| Formula | Space group | Theory | Result |
|---|---|---|---|
| WMoTe₄ | P6̄m2 | DFT-HSE06 | computed energy band gap 1.20 eV |
| Ni₇O₁₀ | P2/m | r²SCAN+U | maximum on-site magnetic moment 1.66 μB; magnetization 0.00 T; energy by which FM order is favored over the best competing order -82 meV per magnetic atom |